Within scalar-relativistic r2SCAN, an isolated pair of neutral Cl and I atoms (lowest electronic state found, spin-unrestricted) is found to have an expectation value of S² (1.2 Å apart) of 0.00, an expectation value of S² (1.3 Å apart) of 0.00, an expectation value of S² (1.4 Å apart) of 0.00, an expectation value of S² (1.5 Å apart) of 0.00, an expectation value of S² (1.6 Å apart) of 0.00 and an expectation value of S² (1.8 Å apart) of 0.00. Within scalar-relativistic r2SCAN, the isolated neutral Na–Mo diatomic system (most stable electronic state found within the spin-unrestricted approach) is found to have an expectation value of S² (0.5 Å apart) of 3.76, an expectation value of S² (0.6 Å apart) of 0.91, an expectation value of S² (0.7 Å apart) of 0.86, an expectation value of S² (0.8 Å apart) of 0.80, an expectation value of S² (0.9 Å apart) of 0.79 and an expectation value of S² (1 Å apart) of 0.78. the isolated neutral Cu–Ag diatomic system (most stable electronic state found within the spin-unrestricted approach) was studied in scalar-relativistic r2SCAN, where its expectation value of S² (2.2 Å apart) equals 0.00. Within scalar-relativistic r2SCAN, the isolated neutral F–Kr diatomic system (most stable electronic state found within the spin-unrestricted approach) is found to have an expectation value of S² (1.6 Å apart) of 0.75, an expectation value of S² (1.8 Å apart) of 0.75, an expectation value of S² (2 Å apart) of 0.75, an expectation value of S² (2.2 Å apart) of 0.75 and an expectation value of S² (2.4 Å apart) of 0.75. Within scalar-relativistic r2SCAN, the isolated neutral O–Tl diatomic system (most stable electronic state found within the spin-unrestricted approach) is found to have an expectation value of S² (1.8 Å apart) of 0.76. Within scalar-relativistic r2SCAN, an isolated pair of neutral Nb and Te atoms (lowest electronic state found, spin-unrestricted) is found to have an expectation value of S² (0.8 Å apart) of 0.75, an expectation value of S² (0.9 Å apart) of 0.75, an expectation value of S² (1 Å apart) of 0.75, an expectation value of S² (1.1 Å apart) of 0.75, an expectation value of S² (1.2 Å apart) of 0.75 and an expectation value of S² (1.3 Å apart) of 0.86. an isolated pair of neutral Ne and V atoms (lowest electronic state found, spin-unrestricted) was studied in scalar-relativistic r2SCAN, where its expectation value of S² (0.4 Å apart) equals 0.76, its expectation value of S² (0.45 Å apart) equals 0.75, its expectation value of S² (0.5 Å apart) equals 0.75, its expectation value of S² (0.6 Å apart) equals 0.75, its expectation value of S² (0.7 Å apart) equals 0.75 and its expectation value of S² (0.8 Å apart) equals 0.77. Within scalar-relativistic r2SCAN, the isolated neutral Sb–Pt diatomic system (most stable electronic state found within the spin-unrestricted approach) is found to have an expectation value of S² (0.9 Å apart) of 0.75, an expectation value of S² (1 Å apart) of 0.75, an expectation value of S² (1.1 Å apart) of 0.76, an expectation value of S² (1.2 Å apart) of 3.76, an expectation value of S² (1.3 Å apart) of 3.76 and an expectation value of S² (1.4 Å apart) of 0.76. Within scalar-relativistic r2SCAN, the isolated neutral S–Zr diatomic system (most stable electronic state found within the spin-unrestricted approach) is found to have an expectation value of S² (0.2 Å apart) of 0.00, an expectation value of S² (0.25 Å apart) of 0.00, an expectation value of S² (0.3 Å apart) of 0.00, an expectation value of S² (0.35 Å apart) of 0.00, an expectation value of S² (0.4 Å apart) of 2.00 and an expectation value of S² (0.45 Å apart) of 0.00. Within scalar-relativistic r2SCAN, the isolated neutral Mo–In diatomic system (most stable electronic state found within the spin-unrestricted approach) is found to have an expectation value of S² (0.35 Å apart) of 3.77, an expectation value of S² (0.4 Å apart) of 3.77, an expectation value of S² (0.45 Å apart) of 3.80, an expectation value of S² (0.5 Å apart) of 8.92, an expectation value of S² (0.6 Å apart) of 0.78 and an expectation value of S² (0.7 Å apart) of 0.77. an isolated pair of neutral As and Mo atoms (lowest electronic state found, spin-unrestricted) was studied in scalar-relativistic r2SCAN, where its expectation value of S² (2.2 Å apart) equals 4.36. an isolated pair of neutral Rb and Pb atoms (lowest electronic state found, spin-unrestricted) was studied in scalar-relativistic r2SCAN, where its expectation value of S² (0.35 Å apart) equals 0.75, its expectation value of S² (0.4 Å apart) equals 3.76, its expectation value of S² (0.45 Å apart) equals 8.76, its expectation value of S² (0.5 Å apart) equals 8.76, its expectation value of S² (0.6 Å apart) equals 8.76 and its expectation value of S² (0.7 Å apart) equals 0.78. the isolated neutral Cd–Sn diatomic system (most stable electronic state found within the spin-unrestricted approach) was studied in scalar-relativistic r2SCAN, where its expectation value of S² (0.35 Å apart) equals 2.02, its expectation value of S² (0.4 Å apart) equals 2.02, its expectation value of S² (0.45 Å apart) equals 2.02, its expectation value of S² (0.5 Å apart) equals 1.00, its expectation value of S² (0.6 Å apart) equals 0.00 and its expectation value of S² (0.7 Å apart) equals 0.00. Within scalar-relativistic r2SCAN, a single gas-phase pair of neutral In atoms (most stable electronic state found within the spin-unrestricted approach) is found to have an expectation value of S² (1.4 Å apart) of 2.01, an expectation value of S² (1.5 Å apart) of 2.01, an expectation value of S² (1.6 Å apart) of 2.01, an expectation value of S² (1.8 Å apart) of 2.01, an expectation value of S² (2 Å apart) of 2.01 and an expectation value of S² (2.2 Å apart) of 2.01. Within scalar-relativistic r2SCAN, the isolated neutral Na–Xe diatomic system (most stable electronic state found within the spin-unrestricted approach) is found to have an expectation value of S² (0.6 Å apart) of 0.99, an expectation value of S² (0.7 Å apart) of 0.75, an expectation value of S² (0.8 Å apart) of 0.75, an expectation value of S² (0.9 Å apart) of 0.75, an expectation value of S² (1 Å apart) of 0.75 and an expectation value of S² (1.1 Å apart) of 0.75. Within scalar-relativistic r2SCAN, the isolated neutral O–Ne diatomic system (most stable electronic state found within the spin-unrestricted approach) is found to have an expectation value of S² (1.3 Å apart) of 0.00, an expectation value of S² (1.4 Å apart) of 0.00, an expectation value of S² (1.5 Å apart) of 2.01, an expectation value of S² (1.6 Å apart) of 2.01, an expectation value of S² (1.8 Å apart) of 2.01 and an expectation value of S² (2 Å apart) of 2.01.